Rh₂Mg₂Sr (P4/mbm, tetragonal) by HSE06 → calculated band gap 0.00 eV
In₂Mg₃Ca₂ (P1̄, triclinic) by HSE06 → calculated band gap 0.00 eV
VKSe₂ (P6₃/mmc, hexagonal) by HSE06 → calculated band gap 0.38 eV
Al₂InNi₃ (P4/mmm, tetragonal), (110)-oriented surface, film 6.2 angstroms in thickness by PBEsol → calculated band gap 0.00 eV
Ti4C3Bi (R-3m), (11-20) surface, 7.9 Å film by LDA → calculated band gap 0.00 eV
Rh5Cu (P4/mmm), (101) surface, 5.2 Å film by HSE06 → calculated band gap 0.00 eV
NiCo₂Ru (P6̄m2, hexagonal), (112̄0)-oriented surface, film 5.1 angstroms in thickness by r²SCAN → calculated band gap 0.00 eV
Al₈Ag₈CaSr₃ (I4mm, tetragonal) by HSE06 → calculated band gap 0.00 eV